Simulation summary

According to RPBE//rev-vdW-DF2, CH3CH2OH(ads) → CH3CHOH(ads) + H(ads) on Ru(0001) at an O precoverage of 9.8 nm⁻² (in-plane cell area 1.02 nm²) (remark: the barrier may be too high, as the path starts above the reactants' lowest state) has a barrier height from the adsorbed reactant to the transition state of 1.39 eV, a reverse activation barrier from the separately adsorbed products of 0.28 eV and a difference in gas-referenced transition-state energy between the covered and clean surfaces (covered − clean) of 0.37 eV.

According to optB88-vdW//rev-vdW-DF2, the reaction Rh(EtCp)(chd)* → Rh(EtCp)* + chd* on Rh(111) precovered with 10.2 H per nm² (1.57 nm² cell, chd: 1,3-cyclohexadiene) (remark: the same calculation in rev-vdW-DF2 missed its lab check on clean surfaces' barriers; DFT didn't follow the whole path) has a barrier height from the adsorbed reactant to the transition state of 2.27 eV and an energy of the activated complex relative to the reactant in the gas phase of 0.90 eV.

At the rev-vdW-DF2 level, the surface step CH3N(CH2)CH2* → CH3NCH2* + CH2* on aluminum/copper-terminated θ-CuAl2(101) (remark: this method missed its lab check) shows a barrier height from the adsorbed reactant to the transition state of 1.15 eV.

At the r²SCAN+rVV10//rev-vdW-DF2 level, the reaction Ru(acac)2(CO)2* → Ru(acac)(CO)2* + acac* on Al-terminated RuAl(100) precovered with 14.9 Al per nm² (1.61 nm² cell, acac: acetylacetonate) (remark: the same calculation in rev-vdW-DF2 missed its lab check on clean surfaces' barriers; the program warned about an electronic state; an adsorbed state may be short-lived; the layer is metastable; DFT didn't follow the whole path) shows a barrier height from the adsorbed reactant to the transition state of 0.36 eV.

According to optB88-vdW//rev-vdW-DF2, the reaction H2* → 2 H* on Al-terminated Al3Ta(110) precovered with 3.6 N(CH3)2 per nm² (in-plane cell area 1.4 nm²) (remark: the same calculation in rev-vdW-DF2 missed its lab check on clean surfaces' barriers; the saddle is mainly another motion than the bond's breaking) has a barrier height from the adsorbed reactant to the transition state of 0.93 eV, a reverse activation barrier from the separately adsorbed products of 1.43 eV and an energy of the activated complex relative to the reactant in the gas phase of 0.83 eV.

According to optB88-vdW//rev-vdW-DF2, the reaction Ir(CH2CHCH2)(CO)3* → Ir(CO)3* + CH2CHCH2* on Ir(111) precovered with 3.1 CH2CHCH2 per nm² (1.61 nm² cell) (remark: the same calculation in rev-vdW-DF2 missed its lab check on clean surfaces' barriers; a bond is so stretched that an adsorbate may be little more than its pieces; a ligand is bound by another atom than usual; the barrier may be far too high, as the path may not begin at the reactant's lowest pose) has a barrier height from the adsorbed reactant to the transition state of 0.62 eV.

According to rev-vdW-DF2, cleavage of hydrogen from surface-bound CH2CNH, with CH2CN and H both staying adsorbed, on NiAl(100) terminated by aluminum (remark: this method missed its lab check) has a barrier height from the adsorbed reactant to the transition state of 1.35 eV and an energy of the activated complex relative to the reactant in the gas phase of -2.06 eV.

At the rev-vdW-DF2 level, *MoO2Br2 → *MoOBr2 + *O on CH3*-precovered Mo(321), 7.2 CH3* nm⁻² (in-plane cell area 1.11 nm²) (remark: this method missed its lab check on clean surfaces' barriers; the layer rearranges into a higher form than its reference, and a lower one may exist; the barrier may be too high, as the path starts above the reactants' lowest state; the search may have missed a lower arrangement of the layer) shows a barrier height from the adsorbed reactant to the transition state of 0.90 eV.

At the RPBE//rev-vdW-DF2 level, Si3H8* → SiH3SiHSiH3* + H* over Si-terminated TaSi2(10-12) in the presence of 7.9 CH3O per nm² (in-plane cell area 1.53 nm²) (remark: the surface itself rearranges; the layer rearranges into a lower form than its reference; an adsorbed state may be short-lived; it may split as it lands; the layer has a lower arrangement that the search missed; counts from the reactant's rearranged layer; the top may be too high, as its layer is in a higher form than the reactant's; the search may have missed a lower arrangement of the layer; may include a further rebuilding of the surface; getting through the layer probably has a higher barrier; only an estimate, as no saddle converged; further bonds break past the saddle; the reactant is unbound in this method, so this means little) shows a barrier height from the adsorbed reactant to the transition state of 2.66 eV.

According to RPBE//rev-vdW-DF2, the reaction HN(CH3)2* → N(CH3)2* + H* on Al-terminated γ-TiAl(110) precovered with 17.5 Al per nm² (in-plane cell area 1.37 nm²) has a barrier height from the adsorbed reactant to the transition state of 0.95 eV, a reverse activation barrier from the separately adsorbed products of 1.09 eV, an energy of the activated complex relative to the reactant in the gas phase of 0.49 eV and a difference in gas-referenced transition-state energy between the covered and clean surfaces (covered − clean) of -0.20 eV.

According to optB88-vdW//rev-vdW-DF2, the reaction HCN* → CN* + H* on Al/Cu-terminated η2-CuAl(001) (axes b < c < a) (remark: the same calculation in rev-vdW-DF2 missed its lab check) has a barrier height from the adsorbed reactant to the transition state of 0.68 eV and an energy of the activated complex relative to the reactant in the gas phase of -0.82 eV.

At the RPBE//rev-vdW-DF2 level, iodine loss from adsorbed CH3I (CH3I* → CH3* + I*) on the Ni/Si-terminated NiSi(010) slab with bulk axes b < a < c shows a barrier height from the adsorbed reactant to the transition state of 0.88 eV and an energy of the activated complex relative to the reactant in the gas phase of 0.86 eV.

At the RPBE//rev-vdW-DF2 level, CH3NH* → CH3N* + H* on Si-terminated HfSi(210) (b < c < a) shows a barrier height from the adsorbed reactant to the transition state of 0.97 eV.

According to optB88-vdW//rev-vdW-DF2, the dissociation of adsorbed CH2NC into adsorbed CH2 and CN on the Si-terminated Mo5Si3(110) surface (remark: the same calculation in rev-vdW-DF2 missed its lab check) has a barrier height from the adsorbed reactant to the transition state of 1.15 eV.

At the RPBE//rev-vdW-DF2 level, the reaction SiH2I2* → SiHI2* + H* on Ru/Si-terminated CsCl-type RuSi(110) precovered with 5.1 I per nm² (0.97 nm² cell) (remark: the reactant is unbound in this method, so this means little) shows a barrier height from the adsorbed reactant to the transition state of 0.91 eV.

According to optB88-vdW//rev-vdW-DF2, the reaction cyclo[C(CH2CH3)(SiH3)CHCHCHCH]* → (EtCp)* + SiH3* on Co/Si-terminated CoSi2(110) (remark: the same calculation in rev-vdW-DF2 missed its lab check; a lower path, on which other bonds change too, may exist; it probably has a faster way to split) has a barrier height from the adsorbed reactant to the transition state of 1.98 eV and an energy of the activated complex relative to the reactant in the gas phase of 0.59 eV.

According to r²SCAN+rVV10//rev-vdW-DF2, the reaction Zr(N(CH3)2)* → Zr* + N(CH3)2* on Al-terminated D023-ZrAl3(110) (remark: the same calculation in rev-vdW-DF2 missed its lab check; the barrier may be too low, as DFT didn't follow the whole path; an earlier saddle may be higher) has a barrier height from the adsorbed reactant to the transition state of 1.06 eV.

At the r²SCAN+rVV10//rev-vdW-DF2 level, the reaction Ti(N(CH3)2)3(Cp)* → Ti(N(CH3)2)3* + (Cp)* on Si-terminated C54-TiSi2(111) precovered with 7.7 CH3 per nm² (in-plane cell area 1.82 nm²) (remark: the same calculation in rev-vdW-DF2 missed its lab check on clean surfaces' barriers; the surface itself rearranges; an adsorbed state may be short-lived; only an estimate, as no saddle converged) shows a barrier height from the adsorbed reactant to the transition state of 2.29 eV.

At the optB88-vdW//rev-vdW-DF2 level, the decomposition of SiHCl3* to SiCl3* + H* over silicon-terminated NbSi2(10-12) with preadsorbed bromine (6.5 atoms/nm²) (in-plane cell area 1.53 nm²) (remark: the same calculation in rev-vdW-DF2 missed its lab check on clean surfaces' barriers; the surface itself rearranges; the barrier may be too high, as the path starts above the reactants' lowest state; the layer rearranges into a higher form than its reference, and a lower one may exist) shows a barrier height from the adsorbed reactant to the transition state of 1.46 eV.

According to RPBE//rev-vdW-DF2, the reaction Ni(CH2CHCH2)2* → Ni(CH2CHCH2)* + CH2CHCH2* on Ni-terminated δ-Ni2Si(100) (axes b < a < c) precovered with 2.9 CH2CHCH2 per nm² (in-plane cell area 1.05 nm²) (remark: the saddle has no imaginary mode on a rigid slab; the reactant is unbound in this method, so this means little) has a barrier height from the adsorbed reactant to the transition state of 0.98 eV.

At the rev-vdW-DF2 level, the reaction Ni(Me-amd)* → Ni* + Me-amd* on Si-terminated NiSi2(111) precovered with 5.2 Cl per nm² (1.15 nm² cell, Me-amd: N,N'-dimethylacetamidinate) (remark: this method missed its lab check on clean surfaces' barriers) shows a barrier height from the adsorbed reactant to the transition state of 1.54 eV and a reverse activation barrier from the separately adsorbed products of 1.63 eV.

At the r²SCAN+rVV10//rev-vdW-DF2 level, the reaction Hf(cyclo[CCHCHCHCH])(NH)Cl* → Hf(cyclo[CCHCHCHCH])Cl* + NH* on Hf/N-terminated HfN(100) (remark: the same calculation in rev-vdW-DF2 missed its lab check) shows a barrier height from the adsorbed reactant to the transition state of 2.08 eV.